Calculated properties

Compound	Space group	Method	Independent-particle birefringence Δn in the long-wavelength limit	Static refractive index in the independent-particle approximation	measured
Cd₂AsI	Pmn2₁	r2SCAN+rVV10 with independent particles and HSE06's gap, at long wavelengths	0.484	2.84	-
Hg2WO4	P21/c	r2SCAN with independent particles and HSE06's gap, at long wavelengths	0.474	2.27	-
cotunnite-type ZrO2	Pnma	r2SCAN with independent particles and G0W0's gap, at long wavelengths	0.032	2.27	ZrO2 (baddeleyite, P21/c): size of the birefringence = 0.07 (single crystal, at 589 nm); ZrO2 (phase not stated): refractive index = 2.19
Mo₂WO₆	P4₂/mnm	r2SCAN+U with independent particles and r2SCAN+U's gap, at long wavelengths	0.048	2.62	-
CuSr₂O₃	Immm	r2SCAN+U with independent particles and r2SCAN+U's gap, at long wavelengths	0.657	2.28	-
In₂Cu₂O₅	Pna2₁	r2SCAN+U with independent particles and r2SCAN+U's gap, at long wavelengths	0.137	2.22	-
Ga₂Zn₄Te₅	I4₁/amd	r2SCAN+rVV10 with independent particles and HSE06's gap, at long wavelengths	0.087	2.98	-
perovskite SnMnO₃	Pnma	r2SCAN+U with independent particles and r2SCAN+U's gap, at long wavelengths	0.009	2.09	-
Dy9H11S8	R-3m	r2SCAN+rVV10 with independent particles and HSE06's gap, at long wavelengths	0.106	2.58	-
Cs3NaCuSiAs3	P-6	r2SCAN with independent particles and HSE06's gap, at long wavelengths	0.662	2.74	-
Ba2NdFeO6	Fm-3m	r2SCAN+U with independent particles and r2SCAN+U's gap, at long wavelengths	0.007	2.74	-
GaSe	Pnnm	r2SCAN with independent particles and HSE06's gap, at long wavelengths	0.609	3.21	GaSe (phase not stated): size of the birefringence = 0.35 (single crystal, approximate), refractive index = 2.75 (single crystal, at 1547 nm)
RbKAuSb	Pmmn	r2SCAN+rVV10 with independent particles and HSE06's gap, at long wavelengths	0.584	2.72	-
Si3F10	C2	r2SCAN with independent particles and HSE06's gap, at long wavelengths	0.124	1.33	-
MoNbO₄	P-42₁m	r2SCAN+U with independent particles and r2SCAN+U's gap, at long wavelengths	0.146	2.58	-
DyNaS₂	R-3m	r2SCAN+rVV10 with independent particles and HSE06's gap, at long wavelengths	0.112	2.22	-
CuFeO2	Pna21	r2SCAN+U with independent particles and r2SCAN+U's gap, at long wavelengths	0.284	2.79	-
Nb₂CaO₄	Pbcm	r2SCAN+rVV10 with independent particles and HSE06's gap, at long wavelengths	0.839	2.74	-
V₂TiO₄	Pnma	r2SCAN+U with independent particles and r2SCAN+U's gap, at long wavelengths	0.234	2.48	-
Mg₅Ca₃LiP₅S	P3m1	r2SCAN with independent particles and G0W0's gap, at long wavelengths	0.029	2.43	-
ordered GeTe₀.₈₇₅Se₀.₁₂₅	R3m	r2SCAN+D4 with independent particles and HSE06's gap, at long wavelengths	0.462	5.26	-
NbLuO₃	P2₁	r2SCAN with independent particles and HSE06's gap, at long wavelengths	0.672	2.60	-
ScCuLa₂O₆	P2₁/c	r2SCAN+U with independent particles and r2SCAN+U's gap, at long wavelengths	0.018	2.58	-
FeGaRh2O6	Pc	r2SCAN+U with independent particles and r2SCAN+U's gap, at long wavelengths	0.175	3.03	-